| Crystal | Symmetry | Case | Theory | Remark | Result |
|---|---|---|---|---|---|
| 2H-MoS2 | P63/mmc | F on S's site next to O on S's site, 2H polytype, at the measured lattice, charge 0, Cs symmetry, local vibrational mode: the 2nd highest of 4 | RPBE | - | harmonic vibrational frequency 493 1/cm |
| clean Co(0001) | - | C atom (bonded to H and 2 C, and to 2 Co of the surface; one of 2 alike) of intact adsorbed RuCp2, surface coverage 1.19 nm⁻² | PBEsol ΔSCF on r²SCAN+rVV10 geometries | its lab check passed, but had no case like this; partly dissociated, with a bond stretched by over 18%; at best metastable, as a reacted form is lower | binding energy of the C 1s photoemission line (zero at the Fermi level, calibrated using one measured line) 284.42 eV |
| amorphous In-Ga-O with In:Ga = 2:1 | - | O atom (neighbours In at 2.12 Å (which has 5 O), In at 2.13 Å (5 O), Ga at 2.20 Å (5 O), In at 2.38 Å (6 O); 2.22 Å from the defect) at an O vacancy (charge +2; the missing O was bonded to 4 In; nearest metals In at 2.2 Å, In at 2.3 Å, In at 2.3 Å, In at 2.5 Å and In at 3.6 Å), spectral broadening 1 eV, measured ZnO peak used as the energy calibration standard | r²SCAN with half a core hole | not checked against measurements; a learned potential made the glass | O K-edge σ_abs at peak 1 of 3 1.00 Mb; σ_peak (O K-edge, 2nd of 3 peaks) 1.02 Mb; absolute height of the 3rd of 3 oxygen K-edge absorption peaks 0.41 Mb |
| GaAs | F-43m | Cu on Ga's site at the As core of the Frank partial of vacancy type, Burgers vector 1/3⟨111⟩, line along ⟨110⟩, fault plane (111), lowest core structure found, one defect per 16.0 Å of line | HSE06 on r²SCAN geometries | the same calculation in r2SCAN missed its lab check in Si | segregation energy from the bulk (charge state -2) to the dislocation core (charge state 0), Fermi level at mid-gap, sign chosen so that positive means attraction 1.09 eV; defect–dislocation interaction energy at defect charge q = 0, with attraction counted as positive 1.85 eV; defect–dislocation interaction energy at defect charge q = -2, with attraction counted as positive 0.72 eV |
| single Ag atom adsorbed at a close-packed step of Ni(100) | - | - | r²SCAN+rVV10 | this method missed its lab check on metal adatoms | Ead at the lower side of the step edge (isolated-atom reference, negative = stable) -3.359 eV |
| amorphous mixed oxide of indium, gallium and zinc in the atomic proportions 1:3:2 | - | Ga atom (bonded to 4 O; 2.96 Å from the defect) at an O vacancy with one H 3.6 Å away (charge -1; as H on metal; the missing O was bonded to 1 Ga and 3 Zn; the metals nearest to the vacant site are Zn at 1.2 Å, Ga at 1.6 Å, Zn at 2.4 Å, Ga at 3.0 Å and Ga at 3.5 Å) | r2SCAN | not checked against measurements; a learned potential made the glass; metals trap two of the electrons, and in HSE06 such forms are almost never as stable as charge +1; without the cell's charged background, about 0.2 eV higher per unit of positive charge; with the core hole its sign may differ | Ga 1s BE shift (initial state only) vs. mean Ga BE of the defect-free film -0.23 eV; defect-induced initial-state shift in the Ga 1s binding energy of the same atom -0.35 eV |
| ZrCl4 on an initially clean (110) surface of GaSb | - | molecular adsorption, coverage 0.63 nm⁻² | r²SCAN+rVV10 | this method missed its lab check | ΔE_ads (negative means binding) -1.04 eV |
| (001) surface of SnF4 | - | reaction Sn(tfac)2* + F* + Htfac(g) → Sn(tfac)3* + HF(g) (tfac = trifluoroacetylacetonate) at a top Sn atom (originally bonded to 6 F), lateral cell area of 1.65 nm² | r²SCAN+rVV10 | not checked against measurements; a state may be metastable; crowded by its periodic images | reaction energy ΔE for taking up the ligand 0.64 eV |
| TiO2 | P42/mnm | rutile-type structure, in tension along [001], other stresses relaxed | r2SCAN | past the first instability in r2SCAN | lowest vibrational frequency of a small supercell strained 1% in tension (rigid translations removed, imaginary shown as negative) -0.96 THz; lowest vibrational frequency of a small supercell strained 2.5% in tension (rigid translations removed, imaginary shown as negative) -3.07 THz; lowest vibrational frequency of a small supercell strained 5% in tension (rigid translations removed, imaginary shown as negative) -5.05 THz; lowest vibrational frequency of a small supercell strained 10% in tension (rigid translations removed, imaginary shown as negative) -7.91 THz; lowest vibrational frequency of a small supercell strained 17.5% in tension (rigid translations removed, imaginary shown as negative) -11.16 THz; lowest vibrational frequency of a small supercell strained 27.5% in tension (rigid translations removed, imaginary shown as negative) -14.37 THz |
| OsAl | No. 221 | one I atom captured by the Al monovacancy | PBEsol on rescaled r²SCAN geometries | not checked against measurements; the lowest interstitial has a host atom off its site, which may take a high barrier to reach; the small cell strains the interstitial, raising its energy; the lone vacancy reconstructs, with one Os atom moved from its own site to a site of Al | common logarithm of the vacancy content per matrix atom that puts half of the I in I–vacancy complexes at 100 °C -115.4; common logarithm of the vacancy content per matrix atom that puts half of the I in I–vacancy complexes at 400 °C -63.2; common logarithm of the vacancy content per matrix atom that puts half of the I in I–vacancy complexes at 800 °C -39.0 |
| monoclinic HfO2(010) between TiN(001) electrodes | - | N atom (bonded to 6 Ti at 2.08 to 2.23 Å; 3.0 Å from the defect's centre; 2.1 Å into the electrode from the electrode's other outer plane) at O on N's site (4.2 Å into the electrode from the electrode's outer plane) in a stack | r²SCAN ΔSCF | atoms' shifts narrowly missed their lab check; one small model of the interface; the stack has a lower, rebuilt form | N 1s CEBE (zero at EF, scale calibrated to one measured line) 397.16 eV; N 1s core-level shift relative to the mean binding energy inside the defect-free electrode 0.12 eV |
| amorphous In-Ga-O with In:Ga = 1:2 | - | O atom (bonded to 2 Ga at 1.83 Å), quenched sample no. 7, free of defects | LAK on r²SCAN geometries | such values missed their lab check; a learned potential made the glass | C_Q(¹⁷O) 4.51 MHz |